Task: estimate the MS1 result for ReW2S5Te (No. 8) (remark: doubtful: it includes the strain energy of another functional's geometry).
Answer: formation energy per atom -0.42 eV/atom

Q: What does r2SCAN give for MoPt3 (I4/mmm)?
A: The formation energy per atom is -0.29 eV/atom.